| Crystal | Symmetry | Case | Method | Remark | min. optical phonon freq. at Γ (imag. as negative) [1/cm] |
|---|---|---|---|---|---|
| V4NiPd | Cmmm | - | hybrid DFT (HSE06) | - | 84.24 |
| L12 Mn3Ge | - | -1% equibiaxial strain in (001) | hybrid DFT (HSE06) | doubtful | 151.4 |